| Crystal | Space group | Functional | Result |
|---|---|---|---|
| Y₃Ru₄Si₁₂ | Cmce, no. 64 | r2SCAN meta-GGA | nearest-neighbour Ru–Si distance 2.32 Å; nearest-neighbour Y–Si distance 2.96 Å |
| Rb2MnFeH6 | P-3m1 | r2SCAN meta-GGA | nearest-neighbour Fe–H distance 1.64 Å; nearest-neighbour Mn–H distance 1.95 Å; nearest-neighbour Rb–H distance 2.95 Å |
| Gd4B2N5 | C2/m | r2SCAN meta-GGA | nearest-neighbour B–N distance 1.46 Å; nearest-neighbour Gd–N distance 2.32 Å |
| KInTi2O6 | C2/c | r2SCAN meta-GGA | nearest-neighbour Ti–O distance 1.77 Å; nearest-neighbour In–O distance 2.14 Å; nearest-neighbour K–O distance 2.72 Å |
| RbKSc₂Br₈ | R3̄, no. 148 | r²SCAN+rVV10 | nearest-neighbour Sc–Br distance 2.47 Å; nearest-neighbour K–Br distance 3.28 Å; nearest-neighbour Rb–Br distance 3.70 Å |
| Tl₂LaNpSe₄ | P2/m, no. 10 | r²SCAN+rVV10 | nearest-neighbour Np–Se distance 2.95 Å; nearest-neighbour La–Se distance 3.00 Å; nearest-neighbour Tl–Se distance 3.30 Å |
| CuH2P2O7 | C2/c | r²SCAN+rVV10 | nearest-neighbour H–O distance 1.00 Å; nearest-neighbour P–O distance 1.51 Å; nearest-neighbour Cu–O distance 1.92 Å |
| PbFeGe₃O₇(OH)₂·H₂O | P2₁/m, no. 11 | r²SCAN+U | nearest-neighbour O–H distance 0.98 Å; nearest-neighbour Ge–O distance 1.74 Å; nearest-neighbour Fe–O distance 2.05 Å; nearest-neighbour Pb–O distance 2.50 Å |